According to PW91, CrMnV2O7 [C2] has a net spin moment of 0.82 μB/atom. According to AM05, TiTa2 [Fd-3m] (on the lattice of HfTa2) has a net spin moment of 0.29 μB/atom. In experiments on Ni (fcc, Fm-3m), the saturation moment per atom is 0.606 μB (0 K). According to PW91, Ni [I4/mmm] has a net spin moment of 0.00 μB/atom. At the LDA level, Sc2CuS3Se [P-6m2] (+0.75% uniaxial strain along [11-20]) shows a net spin moment of 0.05 μB/atom. At the LDA level, La2FeAlO6 [P4/mmm] shows a net spin moment of 0.22 μB/atom. At the PBEsol level, PbVO3 [P4mm] (+2.25% biaxial strain in the (001) plane, other dimensions held) shows a net spin moment of 0.00 μB/atom. According to r2SCAN, Mn2PdPtNi4 [Pmm2] has a net spin moment of 1.36 μB/atom. At the PW91 level, Co4NiAl5 [P4/m] (-2.4% biaxial strain in the (001) plane) shows a net spin moment of 0.10 μB/atom. According to PBE, Mn4GeS8 [F-43m] has a net spin moment of 0.30 μB/atom. According to PBEsol, HfCr3N4 [Pm-3m] (remark: not the ground state) has a net spin moment of 1.01 μB/atom. According to PBE, rhombohedral FeF3 [R-3c] has a net spin moment of 0.00 μB/atom. At the PBEsol level, MnRu [Pm-3m] shows a net spin moment of 1.51 μB/atom.